Pd12Au3Sb (palladium gold antimonide) (space group P4/mmm), neutral Pd vacancy defect (site 4 of 5), 32-atom supercell, referenced to the pure elements | SevenNet-l3i5 (machine-learned potential) | formation enthalpy: 1.0 eV